First-principles data

r2SCAN meta-GGA run on tetragonal Hf3ScP2 (space group P-4m2, #115) finished: density of states within about 0.2 eV of the Fermi level = 0.655 states/eV per atom
revTPSS run on trigonal carborundum (SiC) (space group P3m1, #156) finished: hole mass (harmonic mean over directions) = 0.563 m_e [measured: SiC (phase not stated): hole mass = 1 m_e]